Simulation summary

crystal  case  theory  remark  desorption energy of the gaseous product [eV]
β-Si3N4(0001) with NH2 at 6.0 × 10¹⁴ cm⁻² and NH at 6.0 × 10¹⁴ cm⁻²  reaction N-H* + TiCp(NMe2)3 → N-Ti(C5H5)(NMe2)2* + HNMe2 (first ligand exchange), cell area 1.50 nm²  HSE06-D3(BJ)//r2SCAN+rVV10 with a ωB97M-V cluster correction  not checked against measurements; includes a rearrangement after desorption  -0.69